Simulation summary

TaW4Ge3Si7 in Cm
functional: PBEsol
heat of formation: -0.33 eV per atom

Cs2CuF6 in Fm-3m, under uniaxial strain of -2% in the [111] direction
functional: PBE
magnetic moment: 0.11 μB per atom

GaBNP in P3m1, at p = 1 GPa
functional: rev-vdW-DF2
mean atomic volume: 13.0 Å³ per atom

TiTaAl2 in Pmmm, at p = 1.5 GPa
functional: PBEsol
mean atomic volume: 15.9 Å³ per atom

ordered W0.5Mo0.5 in Cmmm, ε_biax = -3.6% in the (001) plane
functional: MACE-MPA-0 (machine-learned potential)
strain energy Es: 77.47 meV per atom
average in-plane stress (tensile positive): -23.85 GPa

TiNbN2 in P-6m2
functional: optB88-vdW
heat of formation: -1.44 eV per atom

NiCuAl2 in P4/mmm, using the RuCuAl2 cell parameters
functional: PBEsol
magnetic moment: 0.00 μB per atom

HfPtS4 in P2/m, +2.4% biaxial strain in the (100) plane
functional: rev-vdW-DF2
strain energy Es: 9.809 meV per atom
average in-plane stress (tensile positive): 3.249 GPa